Calculated properties

* CuVO₄ in Imma, #74: GW (G₀W₀@r2SCAN) theoretical E_gap 1.3 eV
* BaPdPtAl5 in Imm2: DFT-r2SCAN asymmetry parameter η of the Pd EFG tensor 0.59
* TlTaS3 in Pnma, Gd on Tl's site, in the growth that favours it most: r2SCAN with HSE06 band edges (remark: further charges may be stable) E_form (EF at midgap) 0.22 eV
* CaFeSn(PO4)3 in R3c, at 300 K: r2SCAN+U cutoff frequency for 90% of the phonon heat transport in 100 nm grains 190 1/cm
* Cr4Fe5 in I4/mmm: DFT-r2SCAN net magnetic moment μ 1.4 μB/atom
* TiMn₂B₂ in I4/mmm, #139: r2SCAN + spin-orbit coupling magnetocrystalline anisotropy coefficient -0.21 MJ/m³, magnetocrystalline anisotropy (MCA) -0.034 meV per magnetic atom
* Ho2Au2In in P4/mbm: DFT-r2SCAN b* 5
* MnRhSe2 in Pmm2: r2SCAN + spin-orbit coupling orbital moment per Mn atom (M ∥ c) 0.009 μ_B, m_orb(Mn) for M ∥ b 0.019 μ_B
* MnNi₂Rh in I4̄m2, #119: r2SCAN + spin-orbit coupling magnetocrystalline anisotropy coefficient -1.11 MJ/m³, magnetocrystalline anisotropy (MCA) -0.17 meV per magnetic atom
* hexagonal Pd₂Si (101̄0)/fcc Th (111) interface: r2SCAN+rVV10 shortest nearest-neighbour distance across the interface 2.96 Å
* Sr₂Ir₂Al in C2/c, #15, 193Ir Mössbauer spectrum: DFT-r2SCAN iridium quadrupole splitting Δ -4.66 mm/s, electric field gradient Vzz at Ir -29.9 ×10²¹ V/m², asymmetry parameter η of the Ir EFG tensor 0.26
* PbFe₃(PO₄)(SO₄)(OH)₆ in R3m, #160, absolute temperature 300 K: r2SCAN+U four-phonon percentage of the total scattering rate of heat-carrying phonons 20, wave-like tunneling share of κL in percent 33
* Sr₃GaTi₂O₉ in P3̄m1, #164: DFT-r2SCAN Curie point temperature 46 K
* V2Rh3Pt3 in Pmmm: DFT-r2SCAN mean spins by Hirshfeld partitioning (V) 1.16 μB
* Li₂TiVO₄ in P2/m, #10: r2SCAN + spin-orbit coupling magnetocrystalline anisotropy coefficient 0.038 MJ/m³, magnetocrystalline anisotropy (MCA) 0.017 meV per magnetic atom
* Tl2MnSiS4 in P-1: r2SCAN+rVV10 shifted to the HSE06 gap direct absorption edge (α = 1 μm⁻¹) 2.99 eV, theoretical absorption edge offset above Eg 0.11 eV, direct absorption edge (α = 10 μm⁻¹) 3.35 eV, α_dir(589 nm) 0.00 per μm, ideal solar cell efficiency for a 0.5 μm thick absorber with direct absorption only 4.8 %
* Cu3PSe2S2 in Pmn21, Ni on Cu's site, site 4b at 0.25 0.34 0.46: DFT-HSE06 (+/0) defect level above the top of the valence band 0.11 eV, (+/0) defect level below the bottom of the conduction band 1.46 eV
* Y₂MnFe in R3m, #160: DFT-r2SCAN mean-field estimate of the ordering temperature 1370 K, θCW -2400 K
* HfFeP in Pnma, #62: DFT-r2SCAN AFM ordering temperature (TN) 518 K, θCW 211 K, minimum magnon velocity v_min 27 km/s
* Na₃BP₂ in P2₁/c, #14, native B interstitial (Bᵢ): r2SCAN with HSE06 band edges (remark: further charges may be stable) number of unpaired electrons (q = +2) 1, number of unpaired electrons (q = -3) 0.00
* Au₂F in C2, #5: DFT-r2SCAN visible light transmittance of a 10 nm film 50 %
* AgSO₃ in P2₁/c, #14: DFT-r2SCAN polaron-renormalized electron effective mass 5.8 m₀
* vaterite-type YBO3 in C2/c, holes: HSE06 + spin-orbit coupling largest ratio of power factor to scattering time at 900 K 28 ×10¹⁰ W/(m K² s)
* Mg₂AgAu₃ in P4/mmm, #123: DFT-r2SCAN electric field gradient Vzz at Ag 0.08 ×10²¹ V/m², asymmetry parameter η of the Ag EFG tensor 0.00